At the transition-state theory on RPBE with PBEsol's prefactor level, a single Rh adatom at a B-type step on Rh(111) with 50% Ag in the edge row, at every other site (remark: the same calculation in r2SCAN+rVV10 missed its lab check on barriers; the adatom is metastable, as it's lower once it enters or rearranges the surface; the added element's arrangement is assumed) shows a rate per path of hopping on the terrace (25 °C) of 4.9e+08 s⁻¹, a rate per path of hopping on the terrace (100 °C) of 2.6e+09 s⁻¹, a rate per path of hopping on the terrace (250 °C) of 1.8e+10 s⁻¹ and a rate per path of hopping on the terrace (400 °C) of 5.1e+10 s⁻¹.
According to transition-state theory on r2SCAN+rVV10, a stepped Mo(110) surface with a single Au adatom at a close-packed step (remark: this method missed its lab check on barriers; the slab's magnetism may be an artefact) has a rate per path of hopping on the terrace (25 °C) of 1.3e+08 s⁻¹, a rate per path of hopping on the terrace (100 °C) of 7.6e+08 s⁻¹, a rate per path of hopping on the terrace (250 °C) of 5.5e+09 s⁻¹ and a rate per path of hopping on the terrace (400 °C) of 1.6e+10 s⁻¹.